Calculated properties

At the hybrid DFT (HSE06) level, RhHg7Cs8H8F48 (Cm) shows a computed energy gap of 0.0 eV. According to DFT (r2SCAN), a He_i center in Th2C2Se (C2/c) has a He binding energy (one added atom) of -1.42 eV, a V(host + one He atom) − V(host) of 5.7 Å³ and a total magnetic moment of the cell with one extra He atom relative to the pristine cell of 0.00 Bohr magnetons.